Simulation summary

When a Zn atom (bonded to 5 O; 3.25 Å from the defect) at an O vacancy holding two H (charge +2; as one H on metal and a hydroxyl; the missing O was bonded to 2 Ga and 2 Zn; nearest metals Ga at 1.8 Å, Ga at 1.9 Å, Zn at 2.6 Å, Zn at 3.4 Å and Zn at 3.6 Å) in low-density non-crystalline InGaZnO4 (mass density 5.24 g/cm³) is calculated with HSE06 on r2SCAN geometries (remark: such values missed their lab check; a learned potential made the glass; includes a lasting rearrangement of the glass), the quadrupole coupling C_Q of ⁶⁷Zn is 8.6 MHz.